{"compound": "cubic AlP", "system": "Ge(Al)", "method": "DFT (r2SCAN)", "remark": "this charge state isn't settled", "nearest-neighbor Ge-P distance (charge state 0) [Å]": 2.41, "off-center distance of the Ge dopant, charge state 0 [Å]": 0.06}
{"compound": "Si dangling bond (backed by three O) with added Cl near the interface of SiO2 on Si0.75Ge0.25(110) strained to Si", "system": "a-SiO2 side of interface 2, d = 4.3 Å", "method": "hybrid DFT (HSE06)", "remark": "one site in one model; the site was built around H, so may be tight; a lower structure may be missing; not checked against measurements", "chlorine binding energy (positive when bound, relative to the free atom) for a charge-conserving reaction at q = 0 [eV]": 4.67, "energy cost of removing the bound Cl as a free atom with the Fermi energy at the valence band edge Ev of Si0.75Ge0.25 [eV]": 4.10, "binding energy with respect to free atomic chlorine for a mid-gap Fermi level in Si0.75Ge0.25 (positive means favourable) [eV]": 4.54, "energy released on binding a free Cl atom with the Fermi level at the bottom of the Si0.75Ge0.25 conduction band [eV]": 4.67}
{"compound": "cubic intermetallic Al3Sc", "space_group": "Pm-3m", "system": "Nb substituting for Sc at the (111) antiphase boundary, R = 1/2[1-10]", "method": "r²SCAN (VASP)", "V_rel (far from the fault) [Å³]": -7.0}
{"compound": "zinc-blende InP", "space_group": "F-43m", "system": "vacancy of P next to interstitial H, in its lowest form at each charge", "method": "hybrid DFT (HSE06)", "remark": "it may have changed its form", "Ev-referenced +2/0 charge-state transition energy at -2% biaxial strain in the (001) plane, most favourable orientation [eV]": 0.471}
{"compound": "W (110), bare", "system": "bis(ethylcyclopentadienyl)ruthenium adsorbed on a full inhibitor layer of ethanol (bound by EtOH → C2H5O* + ½ H2; 6.7 per nm²), less one molecule per cell,, 1.48 nm² surface unit cell", "method": "transition-state theory on r²SCAN+rVV10", "remark": "not checked against measurements; the reference layer relaxed to a lower form; with estimated vibrations", "log10 of the rate coefficient for molecular desorption in s⁻¹ at 150 °C": 12.3}
{"compound": "gas-phase protolysis Cu(iPr-amd) + CH3OH → Cu(CH3O) + HiPr-amd", "system": "HiPr-amd: N,N'-diisopropylacetamidine, iPr-amd: N,N'-diisopropylacetamidinate", "method": "ωB97X-D3(BJ)", "distance between the newly bonded Cu and O atoms in the first product [Å]": 1.79, "Cu–O Mayer bond order in the first product (new bond)": 0.86, "Hirshfeld charge q(Cu) in the first product [e]": 0.42, "H-N bond length in the second product (bond formed by the reaction) [Å]": 1.01, "Mayer's bond order for the new hydrogen-nitrogen bond in the second-listed product": 0.98}
{"compound": "CH3(ads) → CH2(ads) + H(ads) on HfSi(210) (Si termination, b < c < a setting)", "method": "optB88-vdW//rev-vdW-DF2", "remark": "not checked against measurements", "ΔE of reaction with adsorbates at infinite separation [eV]": -0.16}
{"compound": "periodic bulk crystal of MgCl2", "space_group": "R-3m", "system": "etch reaction MgCl2(s) + PMe3(g) → MgCl2(PMe3)(g)", "method": "r²SCAN+rVV10", "ΔE_rxn per atom removed (overall reaction) [eV]": 1.52}
{"compound": "BI3 on Mo(321)", "method": "rev-vdW-DF2", "remark": "an adsorbate has partly split; some starts fell apart, so it may be short-lived", "nearest surface Mo distance from adsorbate I [Å]": 2.81, "max. I-B bond length (adsorbate) [Å]": 2.69}
{"compound": "CH3CH(CH3)CH3* on the N-terminated ε-TaN(10-11) surface", "method": "r²SCAN+rVV10//rev-vdW-DF2", "remark": "the same calculation in rev-vdW-DF2 missed its lab check", "ΔE_ads (negative for stable adsorption) [eV]": -0.82, "ΔEf [CH4(g)/H2(g) reference] [eV]": 1.33}
{"compound": "In-Ga-O in the amorphous phase (In:Ga at. ratio 1:1)", "system": "In atom (neighbours O at 2.05, 2.06, 2.13, 2.17 and 2.20 Å; nearest metal Ga at 3.07 Å), defect-free, melt-quenched sample 2", "method": "DFT (r2SCAN)", "remark": "not checked against measurements; a learned potential made the glass", "initial-state In 1s core-level binding energy shift relative to the In average in the defect-free film [eV]": -0.14}
{"compound": "bare (111)-oriented copper surface", "system": "O atom (in C3H9GeO3; bonded to C and Ge) of reacted Ge(OMe)4 (split into C3H9GeO3 (on Cu) and CH3O (on Cu)), surface coverage 1.14 nm⁻²", "method": "r²SCAN on r²SCAN+rVV10 geometries", "remark": "other products may be lower", "Bader atomic charge q(O) in the electronic ground state [e]": -1.18, "net Bader charge of the core-ionized oxygen atom, core-hole charge included [e]": -0.71, "screening electrons gained by the adsorbate with the core hole (Bader count, which overstates charge transfer)": 0.62}
{"compound": "an isolated pair of neutral Se and Kr atoms", "system": "lowest electronic state found, relative to the separate atoms", "method": "scalar-relativistic PBE0", "remark": "not checked against measurements", "interatomic potential energy U(r) at r = 3.5 Å [eV]": 0.012}
{"compound": "Si(100) 2×1 with both atoms of every dimer bearing one H, and Br in place of 3.4 H per nm²", "system": "removal of one surface atom as SiBr(g), surface unit cell of 1.18 nm²", "method": "r²SCAN+rVV10", "remark": "not checked against measurements; an upper bound", "minimum removal energy over the sites sampled, any ligands coming from the surface [eV]": 6.36}
{"compound": "gas-phase dissociative electron attachment e⁻ + InMe2Et → InMeEt⁻ + CH3", "method": "CCSD(T)//ωB97X-D3(BJ)", "remark": "not checked against measurements", "thermochemical reaction threshold ΔE(0 K) [eV]": 1.36}
{"compound": "non-crystalline HfO2 with 6.7 surface OH groups per square nanometer", "system": "reaction OH* + FC6H4NH2 → C6H5FN* + H2O, 1.19 nm² surface unit cell", "method": "ωB97M-V//r²SCAN+rVV10", "remark": "r2SCAN+rVV10 missed its lab check on barriers; a lower path may exist; one patch of a glass that a learned potential made", "reaction barrier from the adsorbed state [eV]": 1.16, "saddle-point energy relative to the isolated reactants [eV]": -0.35}